Simulation summary

At the TASK level, interstitial hydrogen near the interface between Si3N4 and Si(111) (d = 0.6 Å from interface 1 into a-Si3N4, bonding: 1 N (q = +1), 1 Si (q = -1)) (remark: one site in one model; the same calculation in HSE06 missed its lab check) shows a +1/-1 CTL with respect to the VBM of Si of 0.75 eV.

According to HISS, an oxygen vacancy with F added, close to the interface between SiO2 and Si(001) (model 3) (z = 5.6 Å into amorphous SiO2, with z = 0 at interface 1) (remark: one site in one model; the same calculation in HSE06 missed its lab check) has a +1/0 CTL with respect to the VBM of Si of 1.19 eV.

At the HISS level, an O vacancy near the Si4O5N2-on-Si(001) interface after F addition to the defect (z = 0.6 Å into amorphous Si4O5N2, with z = 0 at interface 1) (remark: one site in one model; the same calculation in HSE06 missed its lab check) shows a +1/0 CTL with respect to the VBM of Si of 0.64 eV and a 0/-1 CTL with respect to the VBM of Si of 0.88 eV.

According to r2SCAN, an O vacancy near the interface of a HfO2 and SiO2 bilayer on Si(110), HfO2 outermost (0.1 Å into the amorphous HfO2 from interface 2, the first interface of SiO2 with HfO2, at a site bonded to 2 Hf + 1 Si) (remark: one site in one model; the same calculation in HSE06 missed its lab check) has a +1/0 CTL with respect to the VBM of Si of 0.55 eV.